Calculated properties

Formula; Space group; Functional; Result
monoclinic NaLi₃Th₂Se₆ (sodium lithium thorium selenide); C2/m, no. 12; r2SCAN shifted to the HSE06 gap; "zero-frequency electronic refractive index 2.44; high-frequency dielectric constant ε_∞ 5.96; n at 589 nm 2.63; Δn(λ → ∞) 0.122; birefringence Δn at 589 nm 0.142; direct-transition absorption onset at α = 1 × 10⁴ cm⁻¹ 2.84 eV"
monoclinic Fe₃Ni₂Pt₄ intermetallic; C2/m, no. 12; r²SCAN; "average partial charge on iron by Bader partitioning 0.78 e; average partial charge on nickel by Bader partitioning 0.22 e; average partial charge on platinum by Bader partitioning -0.69 e"
orthorhombic BaH₄S₃; Pmc2₁, no. 26; r2SCAN+rVV10; effective mass of electrons 0.86 m0
Cs3TmSc2Te6; C2/m; r2SCAN+rVV10; formation enthalpy -1.53 eV/atom
Cu3Mg2SbO6; R-3c; r²SCAN; volume per atom 11.8 A^3/atom
trigonal LaInGe (lanthanum indium germanide); P3m1, no. 156; r²SCAN; maximum ρλ over the transport axes 78.7 ×10⁻¹⁶ Ω m²
tetragonal Ti₂NaSbO₆; P4mm, no. 99; r2SCAN shifted to the HSE06 gap; "zero-frequency electronic refractive index 2.11; high-frequency dielectric constant ε_∞ 4.45; n at 589 nm 2.17; Δn(λ → ∞) 0.070; birefringence Δn at 589 nm 0.071; V_d 24"
LuB4; P4/mbm; r²SCAN; bulk modulus 187 GPa
tetragonal BaCu₆As₄ (barium copper arsenide); I4/mmm, no. 139; r²SCAN; maximum ρλ over the transport axes 38.6 ×10⁻¹⁶ Ω m²
hexagonal LaH₃S₃O₁₂; P6₃, no. 173; r2SCAN with spin–orbit coupling; "hole-band spin splitting 0.00 meV; spin-splitting energy ΔE (CB) 2 meV"
monoclinic Ba₂Cd₂Sb₃ (barium cadmium antimonide); C2/m, no. 12; r2SCAN+rVV10; "b-axis hole effective mass 0.15 m0; m_h at 10° to the (001) plane normal 0.49 m0; hole effective mass at 10 degrees from the crystallographic a direction 2.9 m0"
orthorhombic Ca₂LaAu₃ intermetallic; Cmmm, no. 65; r²SCAN; formation enthalpy -0.84 eV/atom